α-Al2O3 [R-3c], Si on Al's site next to a vacancy of O, charge 0, spin 1/2, about C1 symmetry | HSE06 hybrid DFT (remark: this charge is never the stable one) | total net spin on aluminum atoms 0.42 electrons | total net spin on oxygen atoms 0.33 electrons | total net spin on silicon atoms 0.25 electrons